First-principles data

compound, symmetry, method, result
Tl4SnS4, P21/c, HSE06 hybrid DFT, "highest vibration at Γ, without the longitudinal shift, in HSE06 345 cm⁻¹; scattering efficiency of the strongest Raman line between 150 and 450 cm⁻¹ in HSE06 1328.4 10⁻⁹ per cm and steradian; scattering efficiency of all the Raman lines between 150 and 450 cm⁻¹, longitudinal ones aside, in HSE06 3290.1 10⁻⁹ per cm and steradian; share of the strongest Raman line between 150 and 450 cm⁻¹ in the spectrum's area, in HSE06 14 %; strongest Raman line between 150 and 450 cm⁻¹ in HSE06 330 cm⁻¹"
BaCaTi2O6, Amm2, HSE06 hybrid DFT, "highest vibration at Γ, without the longitudinal shift, in HSE06 773 cm⁻¹; strength of the strongest infrared line in HSE06 4734 km/mol per formula unit; strength per volume of all the infrared lines in HSE06 137.55 km/mol per Å³; share of the strongest infrared line in the strength of all, in HSE06 28 %; frequency of the strongest infrared line in HSE06 100 cm⁻¹"